HSE06 hybrid DFT gives an isolated sheet of Hf₃S₃Se₂Te (remark: doubtful) an E_vac − E_VBM of 6.01 eV.